When gaseous Ni(OH) (name: hydroxonickel) is calculated with ωB97M-V//ωB97X-D3(BJ) (remark: a ground state's spin is unsure), the Ni 4s share of the extra electron's orbital in the relaxed anion is 66 %, the O 2p share of the extra electron's orbital in the relaxed anion is 8 %, the share of the extra electron's orbital in the relaxed anion that lies outside the free atoms' occupied shells is 21 % and the root-mean-square radius of the extra electron's orbital in the relaxed anion is 2.2 Å.
We ran ωB97M-V//ωB97X-D3(BJ) on gaseous Ni(CO) (name: carbonylnickel) and found that its Ni 4s share of the extra electron's orbital in the relaxed anion is 45 %, its C 2s share of the extra electron's orbital in the relaxed anion is 10 %, its Ni 3d share of the extra electron's orbital in the relaxed anion is 8 %, its share of the extra electron's orbital in the relaxed anion that lies outside the free atoms' occupied shells is 38 % and its root-mean-square radius of the extra electron's orbital in the relaxed anion is 2.4 Å.
When gaseous Ni(MeCp) (name: (methylcyclopentadienyl)nickel) is calculated with ωB97M-V//ωB97X-D3(BJ) (remark: a ground state's spin is unsure), the Ni 4s share of the extra electron's orbital in the relaxed anion is 74 %, the share of the extra electron's orbital in the relaxed anion that lies outside the free atoms' occupied shells is 23 % and the root-mean-square radius of the extra electron's orbital in the relaxed anion is 2.4 Å.
When gaseous Ni(O2CH) (name: (formato)nickel) is calculated with ωB97M-V//ωB97X-D3(BJ) (remark: a ground state's spin is unsure), the Ni 4s share of the extra electron's orbital in the relaxed anion is 72 %, the O 2p share of the extra electron's orbital in the relaxed anion is 6 %, the share of the extra electron's orbital in the relaxed anion that lies outside the free atoms' occupied shells is 18 % and the root-mean-square radius of the extra electron's orbital in the relaxed anion is 2.1 Å.